| formula | space group | system | theory | remark | result |
|---|---|---|---|---|---|
| Hg2ZnBeS4 | I-4 | - | r2SCAN | - | K_0 72 GPa |
| NaNbN2 | R3 | - | r2SCAN | - | average volume per atom 18.7 Å^3/atom |
| MnSiTe3 | #163 | - | r2SCAN | - | shear modulus G 13 GPa; E 36 GPa |
| TcVNiO7 | #147 | - | r²SCAN+U+rVV10 | - | computed minimum vertical gap between the valence and conduction bands 2.42 eV; computed band gap including spin-orbit coupling 2.29 eV |
| Mg2TeS | P-4m2 | - | HSE06 | - | computed bandgap 2.51 eV |
| Ta3Hf2Sr3NaN10 | #1 | - | r2SCAN | - | magnetic moment 0.00 μB per atom |
| MgCuZn | Imma | (101) surface | RPBE | - | RPBE adsorption energy of Cl -1.27 eV; DFT-RPBE OH adsorption energy -0.72 eV; ΔE_Cl* − ΔE_OH* from RPBE -0.55 eV |
| Sn6Co3NiTe6 | #148 | - | r2SCAN | - | shear modulus G 43 GPa; E 108 GPa |
| CsTi6Ru8Os8Al8As2 | P4/mmm | - | r2SCAN | - | ρ_calc 10.01 g/cm^3; energy above the convex hull of competing phases 79 meV/atom; E_coh 6.03 eV atom⁻¹; density of states at the Fermi level 0.61 per eV per atom |
| NaLiF2 | Pnma | - | r2SCAN | - | magnetic moment 0.00 μB per atom |
| Si4O7Te | #8 | - | G₀W₀@r²SCAN | - | bandgap calculated with G0W0 6.29 eV |
| Sc5Sb4Se | Immm | - | r2SCAN | - | enthalpy of formation -1.26 eV atom⁻¹ |
| Y3C | #71 | - | rev-vdW-DF2 | - | enthalpy of formation -0.21 eV atom⁻¹ |
| In2AuPdRh | #65 | - | r2SCAN | - | ρ_calc 12.34 g/cm^3; energy above the convex hull of competing phases 64 meV/atom; E_coh 3.94 eV atom⁻¹; density of states at the Fermi level 0.41 per eV per atom |
| V2Ni2O7(0001) surface | #147 | - | r²SCAN+rVV10 | - | VBM depth below vacuum (semi-local functional) 8.79 eV; semi-local DFT electron affinity (EA) 7.63 eV |
| FeMgLaBaO5 | #99 | - | HSE06 | - | enthalpy of formation -2.72 eV atom⁻¹ |
| InGeAsO6(2-1-12) surface | #149 | - | band alignment in G0W0 (on r²SCAN's bands) | about 0.7 eV less on a face of like energy | G0W0 ionization potential 9.79 eV; G0W0 electron affinity of the most stable surface 5.22 eV |
| Sc4TeS5 | C2/m | - | r2SCAN | - | magnetic moment 0.00 μB per atom |
| Cd2AgTlSe4(102) surface | #121 | - | r2SCAN | - | γ_surf 0.34 J/m² |
| Sr6Pb12O4H4S15Br2 | #8 | - | vdW-DF3-opt2 | - | average volume per atom 24.2 Å^3/atom |
| Cu2LiPS4 | #31 | - | r2SCAN | - | ρ_calc 3.21 g/cm^3; energy above the convex hull of competing phases 112 meV/atom; E_coh 3.57 eV atom⁻¹ |
| NiFeP | #62 | - | r2SCAN | - | largest local moment 2.41 μB; μ_0M_s 0.00 T; unsigned degree of spin polarisation at E_F 0.00 %; energy advantage of parallel spin alignment over the best alternative arrangement -130 meV per magnetic atom |
| BeO | F-43m | - | r2SCAN | - | magnetic moment 0.00 μB per atom |
| BiZnF7 | Pmma | (001) surface | r²SCAN+rVV10 | - | VBM depth below vacuum (semi-local functional) 9.13 eV; semi-local DFT electron affinity (EA) 7.49 eV |